TiSiO4 (No. 216), lattice fixed to that of GeSiO4 by PBEsol -> CBM effective mass 2.95 mₑ
Ca2TiSnO6 (No. 123), pressure: 6 GPa by GLLB-SC -> CBM effective mass 0.82 mₑ
CaPbTi2O6 (No. 123) by rSCAN -> CBM effective mass 0.66 mₑ
Ca3PCl3 perovskite by PBE+D3 -> CBM effective mass 0.44 mₑ
GaAl4P4As (No. 160) by PBEsol -> CBM effective mass 0.33 mₑ
Bi2O3 (P-3m1) by PBE+D3(BJ) -> CBM effective mass 0.25 mₑ
SnGeO2 (P4/nmm), +1.6% biaxial strain in the (001) plane, other dimensions held by rev-vdW-DF2 -> CBM effective mass 0.30 mₑ
Pd3P2S8 (No. 164), ε = +3% along [1-100], all other strain components zero by rev-vdW-DF2 -> CBM effective mass 0.97 mₑ
Cd2MgF6 (P-3m1) by LDA (VWN) -> CBM effective mass 0.44 mₑ
HfZrSnO6 (No. 156), pressure: 10 GPa by PBEsol -> CBM effective mass 0.73 mₑ
Al2ScN3 (P3m1), +4.5% uniaxial strain along [1-100], other dimensions held by vdW-DF2 -> CBM effective mass 0.82 mₑ
Al5B2P7 (No. 44), +3% (001) biaxial strain by mBJ -> CBM effective mass 0.43 mₑ
Rb2Y2S3O (Pm) by PBEsol (remark: doubtful) -> CBM effective mass 0.54 mₑ
NaSbOSe (R3m) by r²SCAN+D4 -> CBM effective mass 0.33 mₑ
TiSi5C6 (R3) by PBE -> CBM effective mass 0.70 mₑ
BaSrZrTiO6 (No. 25) by LAK (remark: doubtful: the result may have an error that comes from the set-up or the analysis) -> CBM effective mass 0.72 mₑ
Sr3HfTiO7 (I4mm) by LDA+U -> CBM effective mass 0.71 mₑ
Hf8O13 (No. 148) by vdW-DF2 -> CBM effective mass 0.47 mₑ
SrSnS2 (No. 14), lattice fixed to that of BaSnS2 by LDA -> CBM effective mass 0.28 mₑ
ScGa2AlO6 (R3), R3 order with 54% unlike pairs by r2SCAN -> CBM effective mass 0.39 mₑ
ScCuTi2O6 (No. 121) by r2SCAN (remark: doubtful) -> CBM effective mass 1.74 mₑ
BiAlO3 (R3m) by AM05 -> CBM effective mass 0.31 mₑ
Pb3ZrTi2O9 (No. 25) by r2SCAN (remark: doubtful) -> CBM effective mass 1.22 mₑ
KSrHfBiO6 (No. 216), +1.5% (111) biaxial strain by PBE (remark: doubtful) -> CBM effective mass 0.28 mₑ